Computed values

According to DFT-HSE06, a pair made of a zinc atom occupying a tin lattice site and a nitrogen atom occupying an oxygen lattice site in rutile SnO2 (charge -2, spin 1/2, about C2v symmetry, nucleus: Sn with 6 O at 2.02 to 2.07 Å, 4.72 Å from the atom with the most spin) has a net spin on the atom (in its Voronoi cell) of -0.001 electrons, a net s spin on the atom (in its PAW sphere) of -0.001 electrons and a net p spin on the atom (in its PAW sphere) of -0.001 electrons.
According to DFT-r2SCAN, a Ga atom (bonded to 5 O at 1.88 to 2.03 Å) in indium gallium oxide (amorphous, 3 In per 1 Ga) (quenched sample no. 7, free of defects) (remark: such values missed their lab check; a learned potential made the glass) has a quadrupole coupling C_Q of ⁷¹Ga of -20.4 MHz and a field-gradient asymmetry η of 0.54.
According to harmonic transition-state theory on rev-vdW-DF2, the reaction Ru(C2H5)Cp(CO)2* → Ru(cyclo[CCHCHCHCH])(C2H5)(CO)2* + H* on Ru(10-15) precovered with 1.8 (Cp) per nm² (cell cross-section 1.69 nm^2) (remark: this method missed its lab check on clean surfaces' barriers; may be too fast, as any rise to the separated fragments isn't counted) has a log10 of the forward rate constant in s⁻¹ (200 °C) of 10.8, a log10 of the forward rate constant in s⁻¹ (300 °C) of 10.9, a log10 of the forward rate constant in s⁻¹ (400 °C) of 11.0 and a log10 of the reaction probability per collision from the gas (300 °C, if the layer doesn't block it) of 0.0.
At the DD-PBE0 on HSE06 geometries level, a pair made of a lanthanum atom occupying a zirconium lattice site and a lanthanum atom occupying a hafnium lattice site in ordered Hf0.5Zr0.5O2 [Pc, No. 7] (polar orthorhombic phase, Hf and Zr in alternate (001) planes, charge -1, spin 1/2, about C1 symmetry, nucleus: O with 2 Hf at 2.07 to 2.11 Å and 1 Zr at 2.16 Å, 2.68 Å from the atom with the most spin) (remark: this charge is never the stable one; the defect's images may have set the spin's place) shows an isotropic ¹⁷O hyperfine coupling a of -5.86 MHz, an axial ¹⁷O hyperfine coupling b (A∥ = a + 2b) of -6.64 MHz, a quadrupole coupling eQVzz/h of ¹⁷O of 1.09 MHz and a net spin on the atom (in its Voronoi cell) of 0.037 electrons.
According to PBE0-D3(BJ)/SMD//B3LYP-D4, the aqueous cleavage of the Si-O bond of Si(OH)F2-OH by H2PO4⁻ (3 further explicit waters, etchant at 1 mol/L, associative path) (remark: this method missed its lab check; the change with temperature is unreliable) has a log10 of the Eyring rate per bond in s⁻¹ (80 °C, 1 mol/L of etchant) of 5.8 and a log10 of the Eyring rate per bond in s⁻¹ (160 °C, 1 mol/L of etchant) of 6.4.
According to PBEsol ΔSCF on r2SCAN+rVV10 geometries, a surface O atom (bonded to H and Zn, and to In of the adsorbate; donating an H bond to O; level with the adsorbate-free surface's top heavy atom) beside the adsorbed product of the step O-H* + InMe3 → O-InMe2* + CH4 on hydroxylated wurtzite ZnO(10-10) with 3.0 terminal OH, 3.0 bridging OH and 3.0 H2O per nm² (adsorption density 0.75 nm⁻²) (remark: its lab check passed, but had no case like this; the product may have lower forms) has a core-level O 1s binding energy (from the vacuum level of the adsorbate-free surface, calibrated to one measured line) of 535.64 eV and a core-level O 1s binding-energy shift (relative to the substrate's own line) of 0.59 eV.
At the DD-PBE0 on HSE06 geometries level, a pair made of a zirconium atom occupying a hafnium lattice site and a carbon atom occupying an oxygen lattice site in monoclinic HfO2 (defect charge +3, S = 1/2, O position (3 × Hf, d_avg = 2.08 Å), ~C1 point symmetry) shows a net spin on all the C atoms of 0.54 electrons, a net spin on all the Hf atoms of 0.16 electrons, a net spin on all the O atoms of 0.29 electrons and a net spin on all the Zr atoms of 0.01 electrons.
According to harmonic transition-state theory on RPBE//rev-vdW-DF2, the reaction Mo(CH2CHCH2)Cp(CO)2* + H* → Mo(CH2CHCH2)(CO)2* + CpH* on Mo(321) (remark: the barrier may be far too high, as the path may not begin at the reactant's lowest pose; only an estimate, as no saddle converged) has a log10 of the backward rate constant in s⁻¹ (300 °C, per site at unit coverages) of -5.1.
According to rev-vdW-DF2, the reaction tmm* → CH2CCH2* + CH2* on Al-terminated NiAl(100) (tmm: trimethylenemethane) (remark: this method missed its lab check) has an activation barrier from the adsorbed reactant of 2.05 eV.
According to HSE06 on r2SCAN geometries, an In atom (bonded to 5 O at 2.02 to 2.19 Å) in amorphous 10:1:1 indium-gallium-zinc oxide (quenched sample no. 6, free of defects) (remark: such values missed their lab check, which had only other elements; a learned potential made the glass) has a quadrupole coupling C_Q of ¹¹⁵In of -93 MHz.
At the LC-ωPBE-D3(BJ)/SMD//B3LYP-D4 level, the reaction of HCl with Sn(OH)–OSnOH (model compound for SnO) that cleaves the Sn–O linkage in aqueous solution (via initial addition of the incoming ligand to the metal, 1 M etchant as a preformed complex, 3 added explicit waters) (remark: this method missed its lab check; includes the metal's uptake of water; the metal may hold too few waters; forms with a further bridge, which can be much lower, were left out) shows a Gibbs energy of the reactant complex relative to the separated reactants (25 °C) of -121.8 kJ/mol, a Gibbs energy of the first transition state relative to the separated reactants (Sn-Cl forms, Sn-O breaks and H transfer, 25 °C) of -117.9 kJ/mol, a Gibbs energy of the intermediate relative to the separated reactants (with the bond whole and a new group other than water on the metal, 25 °C) of -126.4 kJ/mol and a Gibbs energy of the product complex relative to the separated reactants (25 °C) of -112.5 kJ/mol.
According to r2SCAN on HSE06 geometries, a ruthenium atom occupying an aluminum lattice site in α-Al2O3 [R-3c, No. 167] (charge -2, spin 1/2, about C1 symmetry, nucleus: O with 4 Al at 1.84 to 2.02 Å, 4.77 Å from the atom with the most spin) (remark: this charge is never the stable one; in a test radical the isotropic part was over 25% off the all-electron value) has an isotropic ¹⁷O hyperfine coupling a of -7.89 MHz and an axial ¹⁷O hyperfine coupling b (A∥ = a + 2b) of -0.78 MHz.
At the LAK ΔSCF on r2SCAN geometries level, an O atom (bonded to 2 Ta at 1.87 to 1.92 Å with an angle of 157°; 3.4 Å from the defect's centre; 5.2 Å into the amorphous Ta2O5 from the electrode's outer plane) at N on O's site (2.0 Å into the amorphous Ta2O5 from the electrode's outer plane) in a stack of amorphous Ta2O5 film with TiN(001) top and bottom electrodes and 5.2 × 10¹⁴ cm⁻² of extra oxygen (remark: atoms' shifts narrowly missed their lab check; one small model of the interface; the oxide's binding energies are probably too high) shows a core-level O 1s binding energy (from the Fermi level, calibrated to one measured line) of 530.28 eV.
According to PBEsol on HSE06 geometries, a pair made of an yttrium atom occupying a zirconium lattice site and a lanthanum atom occupying a zirconium lattice site in monoclinic ZrO2 [P21/c, No. 14] (charge -1, spin 1/2, about C1 symmetry, nucleus: Zr with 7 O at 2.05 to 2.25 Å, 3.07 Å from the atom with the most spin) (remark: this charge is never the stable one; the isotropic part lacks core polarization) has an axial ⁹¹Zr hyperfine coupling b (A∥ = a + 2b) of 0.17 MHz.
At the r2SCAN+rVV10//rev-vdW-DF2 level, the elementary step CH3OH* → CH2OH* + H* on CH2CHCH2-covered Rh(211) with 2.8 preadsorbed CH2CHCH2 per nm² (cell cross-section 1.07 nm^2) (remark: the same calculation in rev-vdW-DF2 missed its lab check on clean surfaces' barriers; the slab's lower magnetic state isn't used) shows an activation barrier from the adsorbed reactant of 0.69 eV, a reverse activation barrier from the separately adsorbed products of 0.81 eV and an energy of the transition state less that on the clean surface, both relative to the gas of 0.46 eV.
According to HISS, H interstitial (H_i) near the interface, o-Hf0.5Zr0.5O2(100) on a-Al2O3 (1.4 Å into the orthorhombic Hf0.5Zr0.5O2 from interface 1, bonded to 1 O + 1 Zr at charge +1, bonded to 2 Hf + 1 Zr at charge -2) (remark: one site in one model; the H stays a proton, with its electrons on the stack's own atoms; the same calculation in HSE06 missed its lab check) has an effective correlation energy U (charge 0) of -2.93 eV and an effective correlation energy U (charge -1) of 3.48 eV.
According to PBEsol ΔSCF on r2SCAN+rVV10 geometries, a surface Ge atom (bonded to 3 Ge, and to C of the adsorbate; 0.7 Å below the adsorbate-free surface's top heavy atom) beside reacted W(CO)6 (split into C5O5W (on Ge) and CO (on Ge)) on unpassivated germanium (100) in the p(2×2) tilted-dimer structure (adsorption density 0.78 nm⁻²) (remark: its lab check passed, but had no case like this; a 3p hole stands in for the 3d one; other products may be lower) has a core-level Ge 3d5/2 binding energy (from the vacuum level of the adsorbate-free surface, calibrated to one measured line) of 34.36 eV and a core-level Ge 3d5/2 binding-energy shift (relative to the substrate's own line) of 0.54 eV.
At the optB86b-vdW on r2SCAN geometries level, dissolved Zn in Ta2C [P-3m1, No. 164] (rich limits from the elemental reference phases or the onset of spontaneous vacancy formation, neglecting secondary compound phases) (remark: not checked against measurements) shows an equilibrium activation energy of diffusion as an interstitial, from its most stable site (Ta-rich) of 5.17 eV and an equilibrium activation energy of diffusion as an interstitial, from its most stable site (C-rich) of 6.16 eV.
At the r2SCAN+rVV10 on r2SCAN geometries level, an added Sb atom in a-AlN (q = +2, E_F = E_g/2 above the VBM, average of the lowest-energy sites of all cells) (remark: not checked against measurements; a learned potential made the glass; the glass settled further in some cells) shows a solution energy (against bulk Sb) of 3.35 eV and a solution energy (against a free Sb atom) of 0.56 eV.
According to r2SCAN+rVV10, the etch step F(g) → F (on its neighbour Si), with the surface's Si-Si (the named bond) parted (the first reaction of F• near the Si-Si dimer bond of (*Si)2(*SiCl)SiCl) on dimer-reconstructed Si(100)-(2×1) surface with each dimer atom capped by one Cl (1.18 nm^2 surface supercell) (remark: its electronic state is in doubt; the etchant has already bound at the start; the saddle may be that of another motion) has a zero-point correction to the activation barrier (from the start of the path) of -0.03 eV and a zero-point correction to the transition-state energy (relative to the separated reactants) of 0.02 eV.
At the harmonic transition-state theory on rev-vdW-DF2 level, SiCl4(a) → SiCl3(a) + Cl(a) on Si-terminated Mo3Si(110) predosed to a coverage of 11.8 N atoms/nm² (cell cross-section 1.35 nm^2) (remark: this method missed its lab check on clean surfaces' barriers; the layer has a lower arrangement that the search missed; the surface itself rearranges; counts from the reactant's rearranged layer; may include a further rebuilding of the surface) shows a log10 of the reaction probability per collision from the gas (300 °C, if the layer doesn't block it) of -3.1.
According to DFT-HSE06, oxygen vacancy in 2:1:2 amorphous In-Ga-Zn oxide (In:Ga:Zn cation ratio) (simulation cell of 161 atoms, sample ID 1, Fermi level at the conduction band bottom, energies vs. ½O2) (remark: a learned potential made the glass; not checked against measurements) has a formation energy at the most stable site (charge +2) of 1.29 eV.
According to ωB97M-V/SMD//B3LYP-D4, the intermediate in the aqueous oxidation of the Si-Si bond of SiF3-Si(GeH3)3 (a cluster model of SiGe) by peracetic acid (3 further explicit waters, etchant at 1 mol/L, multistep oxidation; at this point: adduct) has a Si-Si Wiberg bond order (bond to the leaving group) of 0.84, an intrinsic atomic orbital charge on the central Si of 1.68 e, an intrinsic atomic orbital charge on the leaving Si of -0.14 e and a Si-O Wiberg bond order (new bond) of 0.49.
According to HSE06 (partly with r2SCAN force constants) + T-matrix and Boltzmann transport, Nb on Si's site in 4H-SiC [P63mc] (4H polytype, quasi-cubic (k) Si site, charge -1, 2 unpaired electrons, no free-carrier scattering, 1e20 defects/cm³, averaged over directions) (remark: the same calculation in r2SCAN missed its lab check on dopants that give free carriers; the defect's scattering is probably a little low; leaves out scattering by the defect's spin or reorientation; rough, as its electronic state depends on the k-points) has a lattice thermal conductivity at 300 K (with only the defect's force-constant change) of 251 W/(m K).
At the r2SCAN+rVV10 on rev-vdW-DF2 geometries level, an ordered monolayer of the phosphonic acid C10H6F17O3P (R-PO(OH)2 → RPO3* + H2, R = 1H,1H,2H,2H-perfluorodecyl) on clean platinum (111) surface (Γ = 2.5 molecules nm⁻², 1/cell) (remark: not checked against measurements) shows a reaction energy per molecule (from the uncoated surface and the gas, negative if favourable) of -0.76 eV and a work function of the uncoated surface of 5.84 eV.
At the DFT-r2SCAN level, a pair made of a titanium atom occupying a silicon lattice site and a boron atom occupying a silicon lattice site in β-Si3N4 (charge state -1) (remark: such values missed their lab check) shows an initial-state N 1s binding-energy shift from the perfect crystal (one atom 0.9 Å from the defect's centre) of -1.00 eV, an initial-state N 1s binding-energy shift from the perfect crystal (one atom 1.8 Å from the defect's centre) of -0.57 eV, an initial-state N 1s binding-energy shift from the perfect crystal (mean over 2 atoms 2.6 Å from the defect's centre, the lower in value of 2 sorts there) of -0.95 eV, an initial-state N 1s binding-energy shift from the perfect crystal (mean over 2 atoms 2.6 Å from the defect's centre, the higher in value of 2 sorts there) of -0.84 eV, an initial-state Si 2p binding-energy shift from the perfect crystal (one atom 2.6 Å from the defect's centre) of -0.67 eV and an initial-state N 1s binding-energy shift from the perfect crystal (one atom 3.1 Å from the defect's centre) of -0.64 eV.
At the DFT-r2SCAN level, an O atom (bonded to 2 In and 2 Ga; to 2 In and 1 Ga without the defect; 3.30 Å from the defect) at an O vacancy (charge 0; the missing O was bonded to 1 In and 2 Ga; nearest metals Ga at 1.4 Å, In at 1.9 Å, Ga at 2.2 Å, In at 3.6 Å and Ga at 3.7 Å) in indium gallium oxide (amorphous, 1 In per 1 Ga) (remark: not checked against measurements; a learned potential made the glass; with the core hole its sign may differ) shows an initial-state O 1s binding-energy shift (relative to its element's mean in the defect-free film) of -0.37 eV and an initial-state O 1s binding-energy shift (relative to the same atom without the defect) of -0.17 eV.
At the DFT-r2SCAN level, a chromium atom occupying a titanium lattice site in antiferrodistortive SrTiO3 (charge state +2) (remark: metastable, as the same atoms form a lower defect) shows a Bader charge of Ti (mean over 2 atoms 3.9 Å from the defect's centre) of 2.27 e, a Bader charge of O (one atom 4.2 Å from the defect's centre) of -1.28 e, a Bader charge of O (one atom 4.3 Å from the defect's centre) of -1.28 e and a Bader charge of O (one atom 4.4 Å from the defect's centre) of -1.29 e.
According to r2SCAN+rVV10, the reaction O-SiH2(OH)* + H2O → O-SiH(OH)2* + H2 (co-reactant's ligand exchange; following O-H* + SiH2(NEt2)2 → O-SiH2(NEt2)* + HNEt2 and then O-SiH2(NEt2)* + H2O → O-SiH2(OH)* + HNEt2; the grafted Si is bonded to one O of the surface) on α-cristobalite SiO2(101) with 4.9 single silanols per nm² (1.63 nm² cell) has a calculated gap of the thin slab with its surface states (before the step) of 6.57 eV, a calculated gap of the thin slab with its surface states (at the transition state) of 5.49 eV and a calculated gap of the thin slab with its surface states (after the step, with any gaseous product gone) of 6.71 eV.
At the RPBE//r2SCAN+rVV10 level, ZrN(100) + 28.6 F/nm² (adsorbed on the bare surface) (0.84 nm^2 surface supercell) (remark: a rebuilt layer, which a real surface needn't reach; its electronic state is in doubt; the slab may be too thin) shows a work function of 5.45 eV and a change in work function from the unmodified surface of 3.32 eV.
At the rev-vdW-DF2//r2SCAN+rVV10 level, the reaction O-H* + InCl3 → O-InCl2* + HCl (first ligand exchange) on OH-covered bixbyite In2O3(111), bridging OH site density 3.4 per nm² (periodic surface cell, 1.78 nm²) (remark: r2SCAN+rVV10 missed its lab check on barriers; a barrierless path may exist; a higher saddle may lie on the way; the saddle may be that of another motion) shows an activation barrier (from the adsorbed state) of 1.56 eV, a transition-state energy (relative to the separated reactants) of -0.70 eV and an overall barrier (largest rise from any state to a later one, desorption included) of 1.98 eV.
According to DFT-r2SCAN, Mn on Au's site at the coherent twin boundary on (111) in Au [Fm-3m, No. 225] has a magnetic moment of Mn (on the site nearest the fault plane) of 4.35 μB and a magnetic moment of Mn (far from the fault) of 4.33 μB.